First-principles data

* O at the Σ17 (410)[001] symmetric tilt grain boundary in fcc Cu, interstitial occupancy, solute areal density of 3.79×10¹⁴ cm⁻²: DFT (r2SCAN) shortest O-Cu distance 1.93 Å, Bader charge of the O solute -1.13 e, expansion normal to the boundary, relative to the clean one 0.28 Å